Within DFT-r2SCAN, Ir<sub>5</sub>Mn (C2/m, monoclinic) is found to have a formation enthalpy of -0.1 eV per atom.

Within DFT-r2SCAN, TiP-type ZrAs (P63/mmc) is found to have a formation enthalpy of -1.3 eV per atom.

Within DFT-HSE06, Mg<sub>7</sub>O<sub>16</sub>PdV<sub>8</sub> (P-1, triclinic) is found to have a formation enthalpy of -2.5 eV per atom.

Within DFT-r2SCAN, Gd<sub>3</sub>LaMo<sub>6</sub>O<sub>24</sub> (P1, triclinic) is found to have a formation enthalpy of -2.7 eV per atom.

barium perrhenate (P-3m1, trigonal) was studied in DFT-r2SCAN, where its formation enthalpy equals -2.2 eV per atom.

Bi<sub>8</sub>Ni<sub>8</sub>Pr<sub>7</sub>Zr (F-43m, cubic) was studied in DFT-HSE06, where its formation enthalpy equals -0.8 eV per atom.

Fe<sub>3</sub>Ni<sub>4</sub> (I4/mmm, tetragonal) was studied in DFT-r2SCAN, where its formation enthalpy equals 0.0 eV per atom.

Within r2SCAN+rVV10, AlN<sub>3</sub>Zr<sub>4</sub> (P6<sub>3</sub>/mmc, hexagonal) is found to have a formation enthalpy of -1.6 eV per atom.

Within r2SCANh, ordered Ti<sub>3</sub>Sn<sub>0.75</sub>Ge<sub>0.25</sub>O<sub>8</sub> (C2, monoclinic) is found to have a formation enthalpy of -3.0 eV per atom.

Ag2HgSiTeSe3 (P1) was studied in r2SCAN+rVV10, where its formation enthalpy equals -0.2 eV per atom.

As<sub>16</sub>RuSb<sub>16</sub>Sn<sub>15</sub>Zn<sub>16</sub> (P1, triclinic) was studied in r2SCAN+rVV10, where its formation enthalpy equals -0.1 eV per atom.

Within DFT-r2SCAN, MoSi2-type PdTi<sub>2</sub> (I4/mmm, tetragonal) is found to have a formation enthalpy of -0.5 eV per atom.